Calculated properties

La2AgZn4Ge3 in P-4m2, neutral Zn-on-La antisite, 30-atom cell, from the pure elements by vdW-DF2 (remark: doubtful: it includes the strain energy of another functional's geometry) → defect formation enthalpy ΔH$_{f}$ 2.51 eV
Pb3CdTe4 in R-3m, neutral Cd-on-Te antisite (next to 3 Cd and 3 Pb), 32-atom cell, from the pure elements by MACE-MPA-0 (machine-learned potential) → defect formation enthalpy ΔH$_{f}$ 1.14 eV
Na3B20 in Cmmm, neutral B vacancy (site 2 of 6), 46-atom cell, B-rich by PET-OMat-S (machine-learned potential) → defect formation enthalpy ΔH$_{f}$ 3.69 eV
Ga$_{5}$AlP$_{4}$Sb$_{2}$ in Pmm2, neutral Ga vacancy (site 2 of 3), 48-site supercell, all Δμ = 0 relative to the elemental phases by hybrid DFT (HSE06) (remark: doubtful: it includes the strain energy of another functional's geometry) → defect formation enthalpy ΔH$_{f}$ 3.21 eV
SrCa$_{6}$Mg$_{2}$ in P4/mmm, neutral Sr vacancy, 36-site supercell, all Δμ = 0 relative to the elemental phases by r2SCAN+SOC (remark: doubtful: it includes the strain energy of another functional's geometry) → defect formation enthalpy ΔH$_{f}$ 2.16 eV
CaTi$_{4}$O$_{8}$ in R$\bar{3}$m, neutral O vacancy (site 2 of 2), 26-site supercell, all Δμ = 0 relative to the elemental phases by DFT (r2SCAN) → defect formation enthalpy ΔH$_{f}$ 6.08 eV
MgZnGa6 in P4/mmm, neutral Ga vacancy (next to 8 Ga and 4 Mg), 32-atom cell, from the pure elements by PET-MAD-S 1.6 (machine-learned potential) → defect formation enthalpy ΔH$_{f}$ -0.03 eV
Cd$_{6}$HgTe$_{7}$ in P1, neutral H interstitial, 28-site supercell, all Δμ = 0 relative to the elemental phases by TM (remark: doubtful: it includes the strain energy of another functional's geometry) → defect formation enthalpy ΔH$_{f}$ 1.55 eV
Pd5CuAs in P4/mmm, neutral Pd vacancy (11-fold site), 28-atom cell, from the pure elements by DFT (PBEsol) → defect formation enthalpy ΔH$_{f}$ 1.20 eV
LaRuIn in P31m, neutral Ru vacancy (next to 3 In and 6 La), 27-site supercell, all Δμ = 0 relative to the elemental phases by r2SCAN+SOC → defect formation enthalpy ΔH$_{f}$ -0.24 eV
HfZr$_{3}$VN$_{5}$ in I4mm, neutral Zr vacancy (site 2 of 3), 50-site supercell, all Δμ = 0 relative to the elemental phases by DFT (r2SCAN) (remark: not the ground state) → defect formation enthalpy ΔH$_{f}$ 3.60 eV
NiAu$_{2}$Sb$_{6}$ in P$\bar{3}$1m, neutral Au vacancy, 27-site supercell, all Δμ = 0 relative to the elemental phases by MS-B86bl (remark: doubtful: it includes the strain energy of another functional's geometry) → defect formation enthalpy ΔH$_{f}$ 1.12 eV
Ta2Mo2S3Se5 in P3m1, neutral Ta-on-Mo antisite (site 2 of 2), 36-atom cell, from the pure elements by PET-OMat-S (machine-learned potential) (remark: doubtful: it includes the strain energy of another functional's geometry) → defect formation enthalpy ΔH$_{f}$ -0.31 eV
Cd3Zn4O7 in R3m, neutral Zn vacancy (site 3 of 4), 42-atom cell, from the pure elements by r2SCAN+rVV10 (remark: doubtful: it includes the strain energy of another functional's geometry) → defect formation enthalpy ΔH$_{f}$ 5.84 eV
ordered Li$_{2}$S$_{0.5}$Se$_{0.5}$ in P4/mmm, neutral Se-on-S antisite, 48-site supercell, all Δμ = 0 relative to the elemental phases by hybrid DFT (HSE06) (remark: doubtful: it includes the strain energy of another functional's geometry) → defect formation enthalpy ΔH$_{f}$ 0.14 eV
AlB2-type BaGa$_{2}$ in P6/mmm, neutral H interstitial, Ba-rich environment, 24 atoms per supercell by r2SCAN+SOC → defect formation enthalpy ΔH$_{f}$ -0.31 eV
Ir$_{5}$Ge$_{7}$ in I4mm, neutral Ge vacancy (5-fold site), Ge-rich environment, 36 atoms per supercell by SG4 (remark: doubtful: it includes the strain energy of another functional's geometry) → defect formation enthalpy ΔH$_{f}$ 2.98 eV
Pt$_{2}$CuIn in I4/mmm, neutral Cu vacancy, 32-site supercell, all Δμ = 0 relative to the elemental phases by hybrid DFT (HSE06) (remark: doubtful: it includes the strain energy of another functional's geometry) → defect formation enthalpy ΔH$_{f}$ 0.99 eV
ZrTi2VN4 in F222, neutral N vacancy (next to 3 Ti, 1 V and 2 Zr), 32-atom cell, from the pure elements by MACE-MPA-0 (machine-learned potential) → defect formation enthalpy ΔH$_{f}$ 2.43 eV
Zr$_{3}$Ti$_{3}$Ge$_{2}$Si in P31m, neutral Ge vacancy, 27-site supercell, all Δμ = 0 relative to the elemental phases by DFT (r2SCAN) → defect formation enthalpy ΔH$_{f}$ 4.33 eV
MnAu$_{2}$Ga in Pmmm, neutral Au vacancy (site 2 of 2), 32-site supercell, all Δμ = 0 relative to the elemental phases by DFT (PBEsol) → defect formation enthalpy ΔH$_{f}$ 0.60 eV
tetragonal GeP in I4mm, neutral P-on-Ge antisite, 32-atom cell, P-rich by DFT-LDA (remark: doubtful: it includes the strain energy of another functional's geometry) → defect formation enthalpy ΔH$_{f}$ 0.21 eV
ordered Zr$_{0.5}$Ti$_{0.5}$Te$_{2}$ in P2/m, neutral Ti vacancy, 48-site supercell, all Δμ = 0 relative to the elemental phases by vdW-DF (remark: doubtful: it includes the strain energy of another functional's geometry) → defect formation enthalpy ΔH$_{f}$ 3.22 eV
BaPtSn3 in I4mm, neutral Pt vacancy, 25-atom cell, from the pure elements by optB88-vdW (remark: doubtful: it includes the strain energy of another functional's geometry) → defect formation enthalpy ΔH$_{f}$ 1.83 eV